First-principles data

Within DFT (r2SCAN), K2Au2ICl3 (space group Cm) is found to have an orientationally averaged electronic relative permittivity εr,∞ of 2.746 and a n∞ (orientational average) of 1.657.